Simulation summary

## monoclinic HfO₂ (space group P2₁/c), (Al(Hf) + Sr(Hf)) complex
HSE06 results
binding energy of the complex (EF = Ev + Eg/2, energy released on pairing): 0.20 eV
binding energy of the complex (n-type limit, EF = Ec, energy released on pairing): 0.20 eV

## 4H-CSi (space group P6₃mc), (N(C) + P(C)) complex
HSE06 results
binding energy of the complex (p-type limit, EF = Ev, energy released on pairing): -0.44 eV
binding energy of the complex (EF = Ev + Eg/2, energy released on pairing): -0.44 eV
binding energy of the complex (n-type limit, EF = Ec, energy released on pairing): 0.50 eV
binding energy of the complex (neutral defects, energy released on pairing): 0.50 eV

## HfO₄Zr (space group Pc), (Sr(Hf) + Ti(Hf)) complex, ordered alloy structure
r2SCAN results
remark: the host may rearrange around Sr_Hf–Ti_Hf(+1); a lower state of Sr_Hf–Ti_Hf(+1) may be missing; the host may rearrange around Sr_Hf(+1)
binding energy of the complex (Sr(Hf)¹⁺ + Ti(Hf)⁰ -> (Sr(Hf)-Ti(Hf))¹⁺, energy released on pairing): 0.72 eV

## wurtzite AlN (space group P6₃mc), (S(N) + Nᵢ) complex
HSE06 results
binding energy of the complex (S(N)¹⁺ + Nᵢ⁰ -> (S(N)-Nᵢ)¹⁺, energy released on pairing): -0.44 eV
binding energy of the complex (S(N)¹⁺ + Nᵢ¹⁻ -> (S(N)-Nᵢ)⁰, energy released on pairing): 0.84 eV

## HfSiO4 (space group I41/amd), F on O's site next to P on Si's site
r2SCAN results
remark: some electrons of F_O–P_Si(-6) may be the host's own; F_O–P_Si(-6) may not be converged; the host may rearrange around F_O–P_Si(-6); the host may rearrange around F_O(-1); some electrons of P_Si(-5) may be the host's own; P_Si(-5) may not be converged
binding energy of the complex (F(O)¹⁻ + P(Si)⁵⁻ -> (F(O)-P(Si))⁶⁻, energy released on pairing): 1.62 eV

## monoclinic ZrO2 (space group P21/c), Ti on Zr's site next to interstitial F
r2SCAN results
remark: the host may rearrange around Ti_Zr–F_i(0); Ti_Zr–F_i can rearrange into a lower defect; the host may rearrange around F_i(0); F_i can rearrange into a lower defect
binding energy of the complex (Ti(Zr)⁰ + Fᵢ⁰ -> (Ti(Zr)-Fᵢ)⁰, energy released on pairing): 0.22 eV

## diamond cubic Si (space group Fd3̄m), (Se(Si) + Oᵢ) complex
HSE06 results
binding energy of the complex (p-type limit, EF = Ev, energy released on pairing): 0.32 eV
binding energy of the complex (EF = Ev + Eg/2, energy released on pairing): 0.29 eV
binding energy of the complex (n-type limit, EF = Ec, energy released on pairing): 0.20 eV
binding energy of the complex (neutral defects, energy released on pairing): 0.20 eV

## bixbyite In2O3 (space group Ia-3), Ga on In's site next to Zn on In's site
HSE06 results
binding energy of the complex (Ga(In)⁰ + Zn(In)⁰ -> (Ga(In)-Zn(In))⁰, energy released on pairing): 0.19 eV
binding energy of the complex (Ga(In)⁰ + Zn(In)¹⁻ -> (Ga(In)-Zn(In))¹⁻, energy released on pairing): 0.00 eV

## wurtzite GaN (space group P63mc), C on N's site next to Si on Ga's site
HSE06 results
binding energy of the complex (C(N)⁰ + Si(Ga)¹⁺ -> (C(N)-Si(Ga))¹⁺, energy released on pairing): 0.19 eV
binding energy of the complex (C(N)¹⁻ + Si(Ga)¹⁺ -> (C(N)-Si(Ga))⁰, energy released on pairing): 0.76 eV

## α-quartz SiO2 (space group P3221), Mg on Si's site next to Zr on Si's site
r2SCAN results
remark: Mg_Si–Zr_Si(0) has rearranged away from the named sites; the host may rearrange around Mg_Si–Zr_Si(0); the host may rearrange around Mg_Si(0)
binding energy of the complex (Mg(Si)⁰ + Zr(Si)⁰ -> (Mg(Si)-Zr(Si))⁰, energy released on pairing): 1.76 eV

## GaInO₄Zn (space group P2/m), (Li(Zn) + N(O)) complex, ordered alloy structure
HSE06 results
binding energy of the complex (EF = Ev + Eg/2, energy released on pairing): 0.04 eV
binding energy of the complex (n-type limit, EF = Ec, energy released on pairing): -0.70 eV
binding energy of the complex (neutral defects, energy released on pairing): 0.43 eV

## alpha-Al2O3 (space group R-3c), Mg on Al's site next to interstitial Cu
HSE06 results
remark: Mg_Al–Cu_i(+2) can rearrange into a lower defect; Mg_Al–Cu_i can rearrange into a lower defect
binding energy of the complex (p-type limit, EF = Ev, energy released on pairing): 0.61 eV

## diamond (C), (Mg(C) + V(C)) complex
HSE06 results
remark: Mg_C–v_C(-3) may not be converged
binding energy of the complex (Mg(C)²⁻ + V(C)¹⁻ -> (Mg(C)-V(C))³⁻, energy released on pairing): 6.50 eV

## β-Ga₂O₃, (C(O) + Hᵢ) complex
r2SCAN results
remark: C_O–H_i(+5) may not be converged; the host may rearrange around C_O–H_i(+5)
binding energy of the complex (C(O)⁴⁺ + Hᵢ¹⁺ -> (C(O)-Hᵢ)⁵⁺, energy released on pairing): -1.28 eV

## hexagonal La₂O₃, (Ge(La) + Hᵢ) complex
HSE06 results
remark: the host may rearrange around Ge_La–H_i(-2)
binding energy of the complex (Ge(La)¹⁻ + Hᵢ¹⁻ -> (Ge(La)-Hᵢ)²⁻, energy released on pairing): 0.23 eV